| formula | symmetry | case | functional | remark | direct MPE electron capture cross section at 300 K (initial charge -2) [cm²] |
|---|---|---|---|---|---|
| β-Si3N4 | P63/m | interstitial Ir, net spin 1 μB at charge -2 and 0 μB at charge -3, in a metastable form at charge -3 | DD-r2SCAN + one-dimensional multiphonon theory with HSE06 coupling | one charge is never the lowest (negative U); the repulsion is overstated; such values missed their lab check badly, and real capture can be far faster | 1e-23 |